Calculated properties

DFT (r2SCAN) run on InScO₃ (space group Pnma) finished: mean atoms-in-molecules (AIM) basin volume for Sc = 9.1 Å³, mean atoms-in-molecules (AIM) basin volume for In = 11.3 Å³, mean atoms-in-molecules (AIM) basin volume for O = 13.1 Å³
DFT (r2SCAN) run on Sn₅Fe₄ZnCu₁₀S₂₀ (space group I4̄2m) finished: mean atoms-in-molecules (AIM) basin volume for Cu = 13.8 Å³, mean atoms-in-molecules (AIM) basin volume for Zn = 13.3 Å³, mean atoms-in-molecules (AIM) basin volume for Fe = 13.1 Å³, mean atoms-in-molecules (AIM) basin volume for Sn = 18.8 Å³, mean atoms-in-molecules (AIM) basin volume for S = 24.6 Å³